Simulation summary

- SrScHfPt$_{2}$, (100)-oriented slab, about 9 Å thick, with Ni for the outermost Pt: DFT (PBEsol) theoretical band-gap energy 0.00 eV